DFT results

formula & theory & E − E_initial [eV] \\
\hline
Si: the Si(001) surface with 3 Cl added and 2 Si removed, structure ddb08b & r²SCAN & -0.30 \\
HfO2: the (−111) surface of monoclinic HfO2 with 2 Cl, 2 F and 2 H added, structure 38bf9e & r²SCAN & -0.65 \\